Computed values

- aqueous [SbF(OH)4]²⁻, distorted square pyramidal, singlet: B3LYP-D4/C-PCM with no outer waters Sb–F bond distance 2.347 angstrom, min. bond length (Sb-OH) 2.066 angstrom, Sb–OH bond length (max) 2.230 angstrom